DFT results

Co4Sn2TiV (space group P4/mmm, no. 123), 1/1 SL | PET-OMat-S (machine-learned potential) | ΔH_f: -0.24 eV/atom
Sb2SnTe4, sheet, 2L, parallel orientation, Te eclipsing Te | rVV10 | ionization potential (IP): 5.02 eV
BiNi2Sn (space group P-3m1, no. 164), 4/4 SL | optB88-vdW | computed energy band gap: 0.00 eV
AlBNP (space group P3m1, no. 156) | PBEsol | atomic volume: 11.4 A^3/atom
ordered Sn0.25Si0.5Ge0.25O2 (space group P-4m2, no. 115), 2/2 SL | rigid-ion Morse (force field) | atomic volume: 20.6 A^3/atom
CoO3Ru (space group R3c, no. 161) | PBE (remark: not the ground state) | D_calc: 6.739 g/cm3 | mean distance to the closest neighbouring atom: 1.944 Å | a: 5.075 Å | lattice parameter c: 13.79 Å | mean separation ⟨d⟩ between cobalt and its 6 closest neighbors: 2.079 Å
Ge2NbSi2W (space group Cmmm, no. 65) | PBEsol (remark: doubtful: it includes the strain energy of another functional's geometry) | ΔH_f: -0.33 eV/atom
InSe, sheet, bilayer, one layer rotated by 180°, Se directly above Se | PBEsol+D3(BJ) | computed energy band gap: 1.16 eV
ScAlB2N4 (space group P3m1), 1 + 1 superlattice | PBEsol | average ε_∞: 6.491
FeNi2Pt (space group Pmm2, no. 25) | PBEsol | D_calc: 12.81 g/cm3 | mean distance to the closest neighbouring atom: 2.501 Å | a: 3.606 Å | b-axis length: 3.660 Å | lattice parameter c: 7.236 Å | mean separation ⟨d⟩ between platinum and its 12 closest neighbors: 2.602 Å
BiSbS3, sheet, two layers, turned 180°, S over Bi | LDA (remark: doubtful) | electron affinity χ: 5.36 eV
Ba2O6RuTi (space group P4/mmm, no. 123) | SevenNet-0 (machine-learned potential) | ΔH_f: -2.46 eV/atom
ordered Hf0.25Zr0.25Ti0.5Si (space group Pm, no. 6), 1/1 SL | LAK | DOS within ~0.4 eV of E_F: 0.324 states/eV per atom
PtSeTe, sheet, two layers, parallel, Te over Te | PBE+D3(BJ) | computed energy band gap: 0.00 eV
NbScSi2 (space group Pmn21, no. 31) | PET-OMAD-S (machine-learned potential) | atomic volume: 16.1 A^3/atom
ordered In0.5Ga0.5Se0.5S0.5 (space group P21, no. 4), 2/2 SL | PBEsol | mean separation ⟨d⟩ between sulfur and its 3 closest neighbors: 2.476 Å | mean separation ⟨d⟩ between selenium and its 3 closest neighbors: 2.583 Å